DFT results

r²SCAN with HSE06 band edges predicts that Se on Si's site in diamond cubic Si (Fd-3m) (remark: further charges may be stable) has a zero-phonon line energy E_ZPL for capture of an electron by the defect with charge +2 of 0.72 eV, a reorganization energy for electron capture by the q = +2 defect of 0.09 eV, a mean phonon energy ħω for electron capture at q = +2 of 42 meV, a lower-bound Huang-Rhys factor for capture of an electron by the defect with charge +2 of 2.0, a classical barrier for electron capture by multiphonon emission at a center of charge +2 of 1.18 eV and a PL peak position for radiative electron capture by the +2 charge state of 0.63 eV.
r²SCAN with HSE06 band edges gives v_{F} in Ba₃Sc(CO₃)F₇ (Cmcm) (16h site at (0.12, 0.24, 0.5)) a zero-phonon line energy E_ZPL for capture of a hole by the defect with charge 0 of 5.77 eV, a Franck-Condon shift d_FC for capture of a hole by a center of charge 0 of 1.54 eV, an average phonon energy for hole capture in charge state 0 of 44 meV, a lower limit on the Huang–Rhys factor for hole capture by a center of charge 0 of 35.4, a classical NMP hole-capture barrier (initial charge state 0) of 2.90 eV and a PL peak position for radiative hole capture by the 0 charge state of 4.23 eV.
r²SCAN with HSE06 band edges predicts that Sb_{Ge} in Ge₃SiO₈ (P3₂21) (Wyckoff position 3a (0.27, 0, 2/3)) has a zero-phonon line energy E_ZPL for capture of a hole by the defect with charge 0 of 3.72 eV, a Franck-Condon shift d_FC for capture of a hole by a center of charge 0 of 1.46 eV, an average phonon energy for hole capture in charge state 0 of 76 meV, a lower limit on the Huang–Rhys factor for hole capture by a center of charge 0 of 19.2, a classical NMP hole-capture barrier (initial charge state 0) of 0.88 eV and a PL peak position for radiative hole capture by the 0 charge state of 2.26 eV.
r²SCAN with HSE06 band edges predicts that v_{F} in SrZr₆O₂F₂₂ (P6₃mc) (crystallographic site 2a located at 0, 0, 0.31) (remark: The perfect crystal gains by a distortion that a defect or a carrier set off in another calculation, so it is probably unstable at 0 K, and these numbers are for the undistorted form; Its formation energy is below zero at every Fermi level, so either the crystal takes up this defect in bulk, or a competing phase that would limit it isn't listed) has a zero-phonon line energy E_ZPL for capture of a hole by the defect with charge 0 of 5.53 eV, a Franck-Condon shift d_FC for capture of a hole by a center of charge 0 of 1.34 eV, an average phonon energy for hole capture in charge state 0 of 70 meV, a lower limit on the Huang–Rhys factor for hole capture by a center of charge 0 of 19.2, a classical NMP hole-capture barrier (initial charge state 0) of 3.26 eV and a PL peak position for radiative hole capture by the 0 charge state of 4.19 eV.